Computed values

Q: What does transition-state theory on optB88-vdW//r²SCAN+rVV10 give for the reaction Mo(PhEt)(PhEt·H)* + H2 → MoH(PhEt)* + PhEt·H2 on amorphous SiO2 with 4.1 OH per nm², carrying the product of O-H* + Mo(PhEt)2 → O-Mo(PhEt)(PhEt·H)* (A = 1.45 nm², P = 10 Pa) (remark: not checked against measurements; a lower path may exist; one patch of a glass that a learned potential made; the precursor's own reaction is doubtful; the slab has a lower form; with estimated vibrations)?
A: The common logarithm of the net per-site reaction rate in s⁻¹ at 150 °C, competition from other reactions ignored is -13.7, the common logarithm of the net per-site reaction rate in s⁻¹ at 250 °C, competition from other reactions ignored is -9.6, the common logarithm of the net per-site reaction rate in s⁻¹ at 350 °C, competition from other reactions ignored is -6.8 and the common logarithm of the net per-site reaction rate in s⁻¹ at 450 °C, competition from other reactions ignored is -4.9.

Q: What does transition-state theory on rev-vdW-DF2//r²SCAN+rVV10 give for the reaction [C5H7O2]* + RuCpEt(CO)2 → [C5H7O2]Ru(C5H5)Et(CO)* + CO (RuCpEt(CO)2 = dicarbonyl(cyclopentadienyl)(ethyl)ruthenium) at a full inhibitor layer of acetylacetone (enol) (bound by Hacac → C5H7O2* + ½ H2; 2.5 per nm²), less one molecule per cell, on Ru (0001), bare (A = 1.57 nm², P = 10 Pa) (remark: not checked against measurements; from a constrained structure, not a true saddle; with estimated vibrations)?
A: The common logarithm of the net per-site reaction rate in s⁻¹ at 150 °C, competition from other reactions ignored is -11.1, the common logarithm of the net per-site reaction rate in s⁻¹ at 250 °C, competition from other reactions ignored is -8.9 and the common logarithm of the net per-site reaction rate in s⁻¹ at 350 °C, competition from other reactions ignored is -7.5.

Task: estimate the transition-state theory on r²SCAN+rVV10 result for the reaction O-H* + Hf(NMe2)4 → O-Hf(NMe2)3* + HNMe2 (Hf(NMe2)4 = tetrakis(dimethylamido)hafnium) at a full inhibitor layer of bis(dimethylamino)dimethylsilane (bound by SiMe2(NMe2)2 + H* → SiC4H12N* + C2H7N; 2.0 per nm²) on β-Si3N4(0001) surface terminated with 6.0 OH nm⁻² and 6.0 NH nm⁻² (A = 1.50 nm², P = 10 Pa) (remark: not checked against measurements; a higher saddle may lie on the way; from a constrained structure, not a true saddle; the separated products may be too high; the slab has a lower form; with estimated vibrations).
Answer: common logarithm of the net per-site reaction rate in s⁻¹ at 150 °C, competition from other reactions ignored -22.9, common logarithm of the net per-site reaction rate in s⁻¹ at 250 °C, competition from other reactions ignored -19.1 and common logarithm of the net per-site reaction rate in s⁻¹ at 350 °C, competition from other reactions ignored -16.5

Q: What does transition-state theory on rev-vdW-DF2//r²SCAN+rVV10 give for the reaction MoCl5 → MoCl4* + Cl* at a full inhibitor layer of 1-octanethiol (bound by OctSH + OH* → C8H17S* + H2O; 4.5 per nm²), less one molecule per cell, on amorphous Al2O3 with 7.2 OH per 100 Å² of surface (A = 1.11 nm², P = 10 Pa) (remark: not checked against measurements; a product has no bond to the surface, and might desorb; a surface atom is drawn up, over an unknown barrier; from a constrained structure, not a true saddle; one patch of a glass that a learned potential made; the product can fall back, so it assumes a further step that takes 1 s; the slab has a lower form; with estimated vibrations)?
A: The common logarithm of the net per-site reaction rate in s⁻¹ at 250 °C, competition from other reactions ignored is -11.7, the common logarithm of the net per-site reaction rate in s⁻¹ at 400 °C, competition from other reactions ignored is -12.2 and the common logarithm of the net per-site reaction rate in s⁻¹ at 550 °C, competition from other reactions ignored is -12.5.